Calculations on the (110) surface of Rh5Pd in P4/mmm (5.7 Å film) with PBEsol yield a WF of 5.08 eV.
With PBEsol, we obtain for a (11-20)-oriented BaMg₂Au surface in R3m (7.2 Å thick layer) a WF of 2.60 eV.
With HSE03, we obtain for a (0001)-oriented Y₂Pt₆P surface in R-3m (22.7 Å thick layer) a WF of 4.68 eV.
With PBEsol, we obtain for a (001)-cut slab of Cu₂Al (~8 Å thick ({0001} of the parent hexagonal lattice)) a WF of 4.76 eV.
Calculations on the (110) surface of Ca5AuZn4 in P4/mmm (10.2 Å film) with HSE06 yield a WF of 3.00 eV.
With HSE06, we obtain for the (11-20) surface of Y4Ag2InGa in R-3m (12.8 Å film) a WF of 3.59 eV.
Calculations on the (010) surface of WMoIrAg in Pmm2 (15.7 Å film) with PBEsol yield a WF of 5.04 eV.
With GAM, we obtain for a (010)-oriented Y₆P₅As surface in C2/m (6.0 Å thick layer) a WF of 3.78 eV.
Calculations on a (11-20)-oriented MnPdS₂ surface in R-3m (7.8 Å thick layer) with PBEsol yield a WF of 5.17 eV.
With PBEsol, we obtain for a (110)-oriented Pd₄P surface in I4₁/a (5.4 Å thick layer) a WF of 4.74 eV.
Calculations on a (111)-cut slab of PdIn₂ (about 7 Å thick, with aluminum in place of the outermost indium) with r²SCAN yield a WF of 4.10 eV.
Calculations on a (100)-oriented Pt₂PdB surface in Cmcm (6.7 Å thick layer) with PBEsol yield a WF of 5.29 eV.